Computed values

crystal & theory & remark & result \\
\hline
Hg₀.₃₇₅Zn₀.₃₁₂₅Mg₀.₃₁₂₅S₀.₄₃₇₅Se₀.₃₁₂₅Te₀.₂₅/Cd₀.₅₆₂₅Mg₀.₄₃₇₅S₀.₂₅Se₀.₇₅ heterojunction grown on InP(001) & HSE06+SOC & - & electron barrier from the first layer into the second 0.338 eV; hole barrier from the first layer into the second 0.759 eV; calculated first layer's gap 1.231 eV; calculated second layer's gap 2.328 eV \\
β-Ga₂O₃ (100) contacted by CrB & r2SCAN with HSE06 band edges & this method failed its lab check & electron barrier 0.12 eV; hole barrier 4.06 eV \\
Ba₂TiO₄ (101̄) [P2₁/c] on ZrSe₃ (001) [P2₁/m] & r2SCAN+rVV10 with HSE06 band edges & - & valence offset (film less substrate) -0.59 eV; conduction offset (film less substrate) 4.23 eV \\
LiGa (100) [Fd3̄m]/CuRhO₂ (011̄2) [R3̄m] junction & r2SCAN+rVV10 & this method failed a lab check: work of separation & work of separation 2.03 J/m² \\
amorphous Tb₀.₉Hf₀.₁O₁.₅₅/Ga₂AsP interface & dielectric-dependent PBE0 & a learned potential made the glass; this method failed its lab check; 4f levels left out & calculated insulator gap 5.707 eV \\
amorphous Sc₀.₈Al₀.₂O₁.₅/4H-SiC interface & r2SCAN with hybrid band edges & a learned potential made the glass; this method failed a lab check: barrier for electrons & electron barrier 0.777 eV \\
In0.25Ga0.75As0.3125Sb0.6875/GaSb on GaSb(110) & HSE06+SOC & - & electron barrier from the first layer into the second 0.427 eV; hole barrier from the first layer into the second -0.110 eV; calculated first layer's gap 0.276 eV; calculated second layer's gap 0.593 eV \\
wolframite-type InTaO₄ (1̄11) with a Re (0001) overlayer & r2SCAN+rVV10 with HSE06 band edges & - & electron barrier 2.08 eV \\